{"formula": "Sn2GeSi", "sg": "R3m", "case": "(11-20) surface, 4.2 Å film, hydrogen-capped", "xc": "PET-OMat-S (machine-learned potential)", "γ (relative to bulk and molecular H2) [J m⁻²]": 0.136}